We ran HSE on trigonal TiIrAl3 (P3m1) and found that its calculated band-gap energy is 0.00 eV.
When orthorhombic Mo2Pb3Sb (Fmm2) is calculated with r²SCAN, the volume per atom is 22.2 Å3/atom.
We ran optB88-vdW on tetragonal In2PtAg (P4/mmm) (remark: doubtful) and found that its average Fermi velocity is 7.777 10⁵ m/s.
We ran r2SCAN+rVV10 on cubic NbRhCo4 (F-43m) and found that its net spin moment is 1.20 μB per atom.
We ran GGA-PBEsol on CsYLuF7 (Amm2) (remark: doubtful) and found that its reciprocal of the direction-averaged inverse hole effective mass is 5.833 m_e.
When Cu (-1% uniaxial strain parallel to [001]) is calculated with HISS, the density of states within about 0.2 eV of the Fermi energy is 0.209 states/eV per atom and the average Fermi velocity is 15.57 10⁵ m/s.
We ran r²SCAN on orthorhombic Y2CuAgSn (Amm2) (4 GPa) (remark: without LO-TO splitting) and found that its highest-frequency Γ mode without LO–TO splitting is 202 cm^-1.
When orthorhombic Sr2Ru2NiIrAs4 (C222) (under biaxial strain of -2.4% in the (010) plane) is calculated with r²SCAN, the volume per atom is 19.3 Å3/atom.
We ran r²SCAN on orthorhombic MgCdPtO4 (Imma) and found that its reciprocal of the direction-averaged inverse hole effective mass is 1.920 m_e and its largest normal-mode wavenumber at the simulation cell's Brillouin-zone center is 645.6 cm^-1.
When monoclinic KNa2POS3 (Cm) (1.5 GPa) is calculated with GGA-PBEsol (remark: doubtful: it relaxed to a cell whose proportions differ from the given one's by over 8%), the volume per atom is 19.7 Å3/atom.
When cubic La2AgSn (Fm-3m) is calculated with PET-OMat-S (machine-learned potential), the volume per atom is 29.7 Å3/atom.
We ran M11 on orthorhombic MgZn2S2Se (Imm2) (at the lattice parameters of CdZn2S2Se) and found that its calculated band-gap energy is 7.87 eV.
When hexagonal YInS2 (P63/mmc) is calculated with mBEEF, the reciprocal of the direction-averaged inverse hole effective mass is 0.348 m_e.
When orthorhombic ScLaSi2 (Amm2) is calculated with GGA-PBEsol (remark: without LO-TO splitting), the highest-frequency Γ mode without LO–TO splitting is 367 cm^-1.
When rhombohedral ordered Ge0.5Si3.5C (R3m) (under biaxial strain of -2% in the (0001) plane) is calculated with PET-MAD-S 1.6 (machine-learned potential) (remark: without LO-TO splitting), the highest-frequency Γ mode without LO–TO splitting is 771 cm^-1.
When cubic Sr3CeHg4 (Im-3m) is calculated with GGA-PBEsol (remark: doubtful), the density of states within about 0.4 eV of the Fermi energy is 1.564 states/eV per atom.
When Y4ZnGe3 (P4/mmm) is calculated with GGA-PBEsol, the bulk modulus B0 is 74 GPa.
We ran revM06 on triclinic Na2YCuI5Br (P1) and found that its calculated band-gap energy is 5.71 eV.
When CaCl2-type GeO2 (Pnnm) (at 4.5 GPa) is calculated with r²SCAN, the lattice parameter along the a axis is 4.380 Å, the cell parameter along the b axis is 4.377 Å, the c is 2.862 Å, the density ρ is 6.333 g/cc, the average nearest-neighbor distance is 1.871 Å and the ⟨d⟩ from the Ge site to its 6 NNs is 1.877 Å. Experimentally, GeO2 (phase not stated) at ambient pressure has a density of 4.228 g/cm³ (298 K).
When trigonal Cr2SiMoC4 (P3m1) (at the lattice parameters of Ti2SiMoC4) is calculated with GGA-PBEsol, the min. optical phonon freq. at Γ (imag. as negative) is 86.19 cm^-1.
We ran DFT-LDA on Cs2OsO2F4 (C2/m) and found that its electron effective mass is 3.28 m_e.
We ran HSE on Pt2Ga2Al (P-3m1) and found that its density of states within about 0.2 eV of the Fermi energy is 0.161 states/eV per atom.
We ran r²SCAN on orthorhombic Cd2Zn2S3Se (Amm2) and found that its calculated lowest direct band-gap energy E_dir is 1.533 eV.
When Mg2STe (P3m1) is calculated with DFT-LDA, the volume per atom is 26.6 Å3/atom.
When monoclinic CsNaNb2O6 (Pm) is calculated with SG4, the calculated lowest direct band-gap energy E_dir is 2.651 eV.
We ran WC on tetragonal Mg4LaCd (P4/mmm) (remark: without LO-TO splitting) and found that its highest-frequency Γ mode without LO–TO splitting is 247 cm^-1.
When tetragonal Rb2BiOF5 (I4mm) is calculated with SevenNet-0 (machine-learned potential) (remark: without LO-TO splitting), the highest-frequency Γ mode without LO–TO splitting is 616 cm^-1.
We ran GGA-PBEsol on cubic ordered Ga0.25Al0.75N (P-43m) (10 GPa) and found that its min. optical phonon freq. at Γ (imag. as negative) is 243.3 cm^-1, its lattice thermal conductivity at 300 K, averaged over x, y and z is 147.5 W m⁻¹ K⁻¹ and its lattice thermal conductivity (κxx + κyy + κzz)/3 at 300 K with one isotope per element is 156.1 W m⁻¹ K⁻¹.
We ran HSE03 on γ-MoC (P-6m2) (under biaxial strain of -2% in the (0001) plane) and found that its density of states within about 0.2 eV of the Fermi energy is 0.161 states/eV per atom, its average Fermi velocity is 6.279 10⁵ m/s, its energy relative to the unstrained structure is 23.43 meV atom⁻¹ and its average in-plane normal stress (+ tensile, − compressive) is -19.20 GPa.
We ran r²SCAN on TaRhCo (P63/mmc) (-1.5% biaxial strain in the (0001) plane) and found that its density of states within about 0.2 eV of the Fermi energy is 0.855 states/eV per atom, its energy relative to the unstrained structure is 11.17 meV atom⁻¹ and its average in-plane normal stress (+ tensile, − compressive) is -9.096 GPa.
We ran AM05 on tetragonal Fr5HBr4 (I4/m) (remark: doubtful: it includes the strain energy of another functional's geometry) and found that its E_form is -1.39 eV per atom.
We ran r²SCAN on Pd3CuNi2In6 (R-3) and found that its E_form is -0.26 eV per atom.